Calculated properties

Task: estimate the r²SCAN with half a core hole result for an O atom (neighbours Zn at 1.97 Å (which has 4 O), Zn at 1.97 Å (4 O), Zn at 2.05 Å (4 O), In at 2.20 Å (6 O)) in non-crystalline InGaZnO₄ formed by cooling at 270 kelvin per picosecond (defect-free, quenched sample 4, 1 eV broadening, energy scale calibrated to ZnO's measured peak) (remark: such values missed their lab check; a learned potential made the glass).
Answer: O K-edge absorption onset at a cross section of 0.25 Mb 531.95 eV, O K-edge XAS centroid (528–548 eV) 538.74 eV, O K-edge XANES peak energy (peak 1 of 3) 535.1 eV, O K-edge absorption peak energy (2nd of 3 peaks) 543.6 eV and hν at O K-edge XAS peak 3 of 3 546.2 eV